Computed values

Crystal, System, Method, Remark, Result
H-terminated Si(111) (one H per surface Si atom), "etch step (*Si)SiHCl2 → *SiCl + SiHCl(g) (SiHCl leaving), A_cell = 1.15 nm²", r2SCAN+rVV10, -, zero-point correction to the reaction energy (to the separated products) -0.11 eV
Si0.5Ge0.5(100)-(2×1):H (one H per dimer atom), "etch step (*Ge)2(*SiH)GeH + OH(g) → (*Ge)2(*SiH)Ge• + H2O(g) (OH• taking H), A_cell = 1.22 nm²", r2SCAN+rVV10, one random arrangement of the alloy, ΔZPE of reaction (isolated reactants to isolated products) 0.15 eV
α-cristobalite SiO2(101) with 4.9 single silanols per nm², "etch step (*O)3Si(NH2) + HCl(g) → (*O)3SiCl + NH3(g) (HCl replacing NH2), 1.63 nm² cell", r2SCAN+rVV10, -, ΔZPE of reaction (isolated reactants to isolated products) 0.06 eV
amorphous InGaZnO4 with a surface OH concentration of 6.9 per nm², "reaction O-H* + O-BCl2* → (O)2BCl* + HCl (later ligand exchange; following O-H* + BCl3 → O-BCl2* + HCl; the grafted B is bonded to one O and one OH of the surface), in-plane supercell area 1.16 nm²", r2SCAN+rVV10, one patch of a glass that a learned potential made; the initial surface has a lower form, zero-point vibrational energy (ZPVE) correction to the reaction energy for forming the separated products -0.14 eV
"hydroxylated monoclinic HfO2(-111), with 2.3 terminal OH and 2.3 bridging OH per nm²", "reaction O-H* + SiMe2(NMe2)2 → O-SiMe2(NMe2)* + HNMe2 (first ligand exchange), 1.31 nm² cell", r2SCAN+rVV10, other bonds change too, ΔZPE of reaction (separated reactants → separated products) 0.04 eV
otherwise H-covered 4H-SiC(000-1) with bilayer steps, "reaction C2H4(g) → C2H4* (addition to dangling bonds; one C atom bonds to the bare site) at a bare Si atom at a step's edge, a neighbouring Si bears H, 2.62 nm² cell", r2SCAN+rVV10, -, "ZPE correction to the reaction energy, separated reactants → product 0.02 eV"